hexagonal lanthana, point defect O_{i}, -1 charge state, S = 1/2, approximate C2h symmetry by PBEsol on HSE06 geometries (remark: this charge is never the stable one) -> net spin on all the La atoms 0.01 electrons, net spin on all the O atoms 1.00 electrons
monoclinic zirconium dioxide in P21/c, #14, point defect La_{Zr}, charge state 0, total spin 1/2, approximate point group C1 by r2SCAN on HSE06 geometries (remark: a lower, rearranged state exists) -> net spin on all the La atoms 0.02 electrons, net spin on all the O atoms 1.00 electrons, net spin on all the Zr atoms -0.03 electrons